Computed values

Sr2Pd2Ga (space group Immm, No. 71) / DFT-PBEsol / density of states within about 0.2 eV of the Fermi level: 0.524 states/eV per atom
Pt2Si (space group P31m, No. 157), vanadium at the platinum position (4-fold site), substitution level 1/18 / DFT-r2SCAN (remark: doubtful: a reported test of magnetic order or of stability may not show what is said of it) / substitution energy: 0.8 eV
ScSe2, Ti substituting for Sc in a sheet, 1 in 12 / HISS / electron affinity: 4.8 eV
Ru2NiCu5 (space group P3m1), (11-20) surface, 6.4 Å film / PET-OMat-S (machine-learned potential) / surface energy: 2.0 J/m²